First-principles data

Within vdW-DF2, the MoPt3Ni3 (0001) surface in P6_3/m, no. 176 (4.3-Å-thick slab) (remark: doubtful: it includes the strain energy of another functional's geometry) is found to have a surface energy of 1.08 J/m².